Simulation summary

AM05 predicts that the (001) surface plane of CsGaBr4 (cesium tetrabromogallate) in No. 62 (10.0 Å film) has an ionization potential of 6.84 eV.

TASK predicts that BN in F-43m has a computed widest gap near the Fermi level of 5.419 eV and a computed gap between filled and empty levels of 5.419 eV. Experimentally, it has a band gap of 6.4 eV (cubic).

DFT-HSE06 predicts that the MnPd2Ga(100) surface in No. 139 (4.0 Å film) has a net magnetic moment of 1.19 μB per atom.

DFT-PBEsol gives Sr3TaN3 in Cmcm (remark: doubtful) a hole mass (harmonic mean over directions) of 1.320 m_e.